According to MS0, monoclinic Ga₂AlAsTe₃ in Cm, No. 8 (remark: doubtful: it includes the strain energy of another functional's geometry) has an enthalpy of formation of -0.37 eV atom⁻¹.

At the hybrid DFT (HSE06) level, monoclinic InSbNb₂O₈ in C2, No. 5 shows an enthalpy of formation of -2.19 eV atom⁻¹.

At the DFT (r2SCAN) level, orthorhombic TiNb₂C in Pmn2₁, No. 31 shows an enthalpy of formation of -0.44 eV atom⁻¹.

According to BLYP, monoclinic Ba₂ZnO₃ in C2/c, No. 15 (remark: doubtful: it includes the strain energy of another functional's geometry) has an enthalpy of formation of -2.47 eV atom⁻¹.

According to DFT (r2SCAN), monoclinic ordered MoTa₀.₅Nb₁.₅AlC₃ in Pm, No. 6 has an enthalpy of formation of -0.29 eV atom⁻¹.

According to DFT-PBEsol, CdHgZn6Te3Se5 in Cm has an enthalpy of formation of -0.46 eV atom⁻¹.

At the r2SCAN+D3(BJ) level, a two-dimensional crystal of orthorhombic MoSeTe in Pnnm, No. 58 (layer number N = 1) shows an enthalpy of formation of -0.42 eV atom⁻¹.

At the hybrid DFT (HSE06) level, tetragonal Cs₂AuBr₇ in I4/mmm, No. 139 shows an enthalpy of formation of -0.98 eV atom⁻¹.

At the hybrid DFT (HSE06) level, tetragonal NbAuAl in I4mm, No. 107 (remark: doubtful: it includes the strain energy of another functional's geometry) shows an enthalpy of formation of -0.34 eV atom⁻¹.

According to DFT-PBEsol, orthorhombic SrY₃In₂ in Pmc2₁, No. 26 has an enthalpy of formation of -0.37 eV atom⁻¹.

According to DFT-PBEsol, tetragonal Y₅Ir₄In in P4/mmm, No. 123 has an enthalpy of formation of -0.71 eV atom⁻¹.

According to hybrid DFT (HSE06), orthorhombic molybdenum diarsenide in Cmc2₁, No. 36 (remark: doubtful: it includes the strain energy of another functional's geometry) has an enthalpy of formation of -0.30 eV atom⁻¹.

At the PET-OMat-S (machine-learned potential) level, cubic CaTl₃ in Pm3̄m, No. 221 shows an enthalpy of formation of -0.26 eV atom⁻¹.

According to PET-OMat-S (machine-learned potential), cubic ordered RuGe₀.₅Si₀.₅ in Fm3̄m, No. 225 has an enthalpy of formation of -0.39 eV atom⁻¹.

At the DFT (LDA) level, ScGaAl2N4 in Pm (remark: doubtful: it includes the strain energy of another functional's geometry) shows an enthalpy of formation of -1.47 eV atom⁻¹.

At the SevenNet-l3i5 (machine-learned potential) level, rhombohedral Sc₆TaO₁₂ in R3̄, No. 148 shows an enthalpy of formation of -3.30 eV atom⁻¹.

According to DFT-PBEsol, Y4SiPSe2 in P2/m has an enthalpy of formation of -1.63 eV atom⁻¹.

At the hybrid DFT (HSE06) level, MgSnZn2O4 in Cm (remark: doubtful: it includes the strain energy of another functional's geometry) shows an enthalpy of formation of -1.58 eV atom⁻¹.

At the DFT-PBEsol level, orthorhombic Ca₆Ir₆AlGa₂ in Immm, No. 71 shows an enthalpy of formation of -0.54 eV atom⁻¹.

According to r2SCAN+rVV10, TiCr2TeS5 in Cm (remark: doubtful: it includes the strain energy of another functional's geometry) has an enthalpy of formation of -1.00 eV atom⁻¹.

At the SevenNet-0 (machine-learned potential) level, tetragonal LiCu₂AgZrSe₄ in P4̄2m, No. 111 shows an enthalpy of formation of -0.72 eV atom⁻¹.

According to hybrid DFT (HSE06), tetragonal HfNbIn in I4mm, No. 107 (remark: doubtful: it includes the strain energy of another functional's geometry) has an enthalpy of formation of -0.07 eV atom⁻¹.

According to rMS-RPBEl, monoclinic Ge₂SbSe₃ in P2₁/m, No. 11 (remark: doubtful: it includes the strain energy of another functional's geometry) has an enthalpy of formation of -0.08 eV atom⁻¹.

According to DFT (r2SCAN), triclinic ordered Y₂Si₀.₇₅Ge₁.₂₅O₇ in P1, No. 1 (remark: doubtful: the cell isn't fully relaxed) has an enthalpy of formation of -3.10 eV atom⁻¹.

At the SevenNet-l3i5+D3(BJ) (machine-learned potential) level, monoclinic ordered In₀.₅GaAl₀.₅S₃ in C2/c, No. 15 shows an enthalpy of formation of -0.84 eV atom⁻¹.

Experimentally, CsIO3 (phase not stated) has a formation enthalpy of -525.9 kJ/mol (298 K). At the PBEsol+D3(BJ) level, orthorhombic caesium iodate in Pmn2₁, No. 31 (remark: doubtful: it includes the strain energy of another functional's geometry) shows an enthalpy of formation of -1.12 eV atom⁻¹.

According to r2SCAN+D4, rhombohedral CdZn₆Te₇ in R3m, No. 160 has an enthalpy of formation of -0.54 eV atom⁻¹.

At the MACE-MPA-0 (machine-learned potential) level, monoclinic Bi₈O₈TeS₃ in C2/m, No. 12 shows an enthalpy of formation of -1.07 eV atom⁻¹.

According to DFT (LDA), orthorhombic YTaN₂O in Pmc2₁, No. 26 (remark: doubtful: it includes the strain energy of another functional's geometry) has an enthalpy of formation of -2.31 eV atom⁻¹.

At the optB88-vdW level, monoclinic TiNb₂Si₃Ge₃ in C2, No. 5 (remark: doubtful: it includes the strain energy of another functional's geometry) shows an enthalpy of formation of -0.30 eV atom⁻¹.

Measurements on Au3Cu (phase not stated) find a formation enthalpy of -16.1 kJ/mol (298 K). At the hybrid DFT (HSE06) level, orthorhombic Au₃Cu in Pmmn, No. 59 (remark: doubtful: it includes the strain energy of another functional's geometry) shows an enthalpy of formation of -0.03 eV atom⁻¹.

According to DFT-PBEsol, monoclinic CsLiCuAgBr₄ in C2, No. 5 has an enthalpy of formation of -1.07 eV atom⁻¹.